DFT results

Crystal	Symmetry	Theory	net magnetization [μB per atom]
PdRhTeO₆	P-31c	r2SCAN	0.00
Ca₂FeCrO₅	Pnma	r²SCAN+U	0.00
GdAgZnP₂	P3m1	r2SCAN	0.00
NaNiMnSe3	P21/m	r2SCAN	0.37
Np₂Pu₃NbN₆	C2/m	r2SCAN	0.00
Na2AmAtO6	R-3	r2SCAN	0.00
Na₃ThTi₂Te₆	C2/m	r²SCAN+rVV10	0.25
VRu2Ir	P1	r2SCAN	0.00